Simulation summary

According to scalar-relativistic Hartree-Fock, the Y + Ru system (two neutral atoms in free space) (lowest state found, E(AB) − E(A) − E(B)) (remark: not checked against measurements) has a potential energy of interaction with the atoms 0.3 Å apart of 10326.0 eV, a potential energy of interaction with the atoms 0.35 Å apart of 6999.6 eV, a potential energy of interaction with the atoms 0.4 Å apart of 4989.0 eV, a potential energy of interaction with the atoms 0.45 Å apart of 3501.5 eV, a potential energy of interaction with the atoms 0.5 Å apart of 2514.0 eV and a potential energy of interaction with the atoms 0.6 Å apart of 1409.8 eV.

At the PBE0-D3(BJ)//ωB97X-D3(BJ) level, the gas-phase dissociative ionization e⁻ + OSiMe3 → Si(O)Me2⁺ + CH3 + 2 e⁻ (parent molecule: trimethylsiloxyl radical) (remark: not checked against measurements) shows a thermochemical threshold at 0 K of 10.46 eV.

At the r2SCAN on HSE06 geometries level, a vacancy of Ge in zinc-blende SiGe [F-43m] (an ordered alloy, charge -2, spin 1, about D2d symmetry, nucleus: Ge with 4 Si at 2.40 to 2.41 Å, 6.26 Å from the atom with the most spin, mean of 8 alike) (remark: a lower, rearranged state exists; the state is in doubt; the isotropic part lacks core polarization) shows an isotropic ⁷³Ge hyperfine constant of -0.98 MHz and a b(⁷³Ge) (hyperfine tensor with A∥ = a + 2b) of -0.18 MHz.

According to r2SCAN + Landauer transport, the junction of (110)-oriented bcc tungsten with (0001)-oriented C40-phase VSi2 (stack order bottom → top, 10:4 coincidence-lattice match, strained by at most 0.5%, twist angle 4° between consecutive crystals' close-packed rows) (remark: this method missed its lab check on sharp joins of pure metals; an idealized interface) has a specific resistance of 3.44 fΩ m², a mean electron reflectivity seen from the lower W of 76.4 %, an average electron reflection probability on incidence from the upper VSi2 of 53.4 % and a specific Landauer conductance (per unit area) of 0.1887 ×10¹⁵ S/m².

According to dielectric-dependent range-separated hybrid r2SCAN, a vacancy of Pd in free-standing monolayer PdS2 (pentagonal) (remark: a charge is only barely stable) has an equilibrium charge state at midgap of 0.00 e, a most positive thermodynamically stable charge of 1 e and a lowest thermodynamically stable charge state of -2 e.

At the RPBE//rev-vdW-DF2 level, SiH4 adsorbed on the CH3CH(CH3)O-precovered, Si-terminated C54-TiSi2(111) surface (4.4 CH3CH(CH3)O/nm²) (1.36 nm² of surface per periodic cell) (remark: the same calculation in rev-vdW-DF2 missed its lab check on clean surfaces; the surface itself rearranges; the layer rearranges into a lower form than its reference; an adsorbed state may be short-lived; it may split as it lands; a pose with a barely broken bond is lower; the search may have missed a lower arrangement of the layer) shows an adsorption energy relative to that on the clean surface (positive = destabilized) of -0.02 eV.

According to DFT-r2SCAN, one La interstitial in carbon-doped oxide (SiCOH) with one in four bridges being CH2 (q = 0, ensemble mean over amorphous models, lowest-energy site in each) (remark: not checked against measurements; the glass is a bond-switching model) has a heat of solution relative to bulk La of 1.10 eV and a solution energy relative to a free lanthanum atom of -2.83 eV.

At the vdW-DF2 level, ethylene glycol adsorbed on bare Cu(111) (adsorbed as the whole molecule, 1.14 per square nanometre) shows a length of the shortest adsorbate-to-surface O-Cu bond of 2.37 Å.